Task: estimate the optB86b-vdW result for the Pd2AuSn4(10-11) surface (space group R-3m, No. 166) (film thickness 11.2 Å).
Answer: calculated E_gap 0.00 eV

Q: What does r2SCAN+D3(BJ) give for the SnAs(10-10) surface (space group P6_3/mmc, No. 194) (film thickness 6.9 Å)?
A: The calculated E_gap is 0.00 eV.

Q: What does hybrid DFT (HSE06) give for the TiMo(100) surface (space group Pmmn, No. 59) (film thickness 11.1 Å)?
A: The calculated E_gap is 0.00 eV.

Task: estimate the optPBE-vdW result for the (100) surface of VPd5 (space group Cmmm) (5.8 Å film).
Answer: calculated E_gap 0.00 eV

Task: estimate the WC result for Ru2RhCo2Al5 (space group Pm, No. 6).
Answer: calculated E_gap 0.00 eV

Q: What does DFT (PBEsol) give for Ga2Sn2Bi (space group I4/mmm)?
A: The calculated E_gap is 0.00 eV.

Q: What does DFT (PBEsol) give for InAsS3Se (space group P1, No. 1)?
A: The calculated E_gap is 1.31 eV.

Task: estimate the WC result for chalcopyrite CuGaS2.
Answer: calculated E_gap 0.79 eV
As measured, CuGaS2 (I-42d) has a band gap of 2.5 eV (chalcopyrite, 298 K).